self-trapped holes (a peroxide at charge +2) in amorphous InGaZnO4 of low density (5.24 g/cm³) (charge +2, as a peroxide ion, with O bonded to In at 2.30 Å, In at 2.59 Å, In at 2.64 Å, and O bonded to Zn at 2.03 Å, Ga at 2.19 Å, In at 2.29 Å) was studied in r2SCAN meta-GGA (remark: a learned potential made the glass; the holes would rather be in the valence band), where its O-O bond length equals 1.505 Å, its highest harmonic wavenumber of the defect's atoms, with the host held equals 806 cm-1 and its mean Bader charge of that O equals -0.73 e.